Crystal & Symmetry & Theory & Result \\
\hline
BaIrAl$_3$ & Imma & r2SCAN & DOS at the Fermi level (SOC included) 0.22 per eV per atom \\
TaWB$_2$ & Amm2 & r2SCAN & DOS at the Fermi level (SOC included) 0.33 per eV per atom; atomisation energy per atom including spin-orbit effects 7.51 eV atom⁻¹ \\
Ta$_2$Rh$_3$ & Fdd2 & r2SCAN & DOS at the Fermi level (SOC included) 0.67 per eV per atom; atomisation energy per atom including spin-orbit effects 6.68 eV atom⁻¹ \\
BaCoSn$_3$ & I4mm & r2SCAN & DOS at the Fermi level (SOC included) 0.44 per eV per atom \\
CrPt$_2$Zn & I4/mmm & r2SCAN & DOS at the Fermi level (SOC included) 0.53 per eV per atom; atomisation energy per atom including spin-orbit effects 4.31 eV atom⁻¹ \\
Ti$_3$Ni$_3$Pt$_2$ & Pmmm & r2SCAN & DOS at the Fermi level (SOC included) 0.63 per eV per atom; atomisation energy per atom including spin-orbit effects 5.39 eV atom⁻¹ \\
HfTi$_2$NiPd$_3$As$_4$ & Pm & r2SCAN & DOS at the Fermi level (SOC included) 0.13 per eV per atom \\
Dy2PtAl6Si4 & R-3m & r2SCAN & DOS at the Fermi level (SOC included) 0.21 per eV per atom \\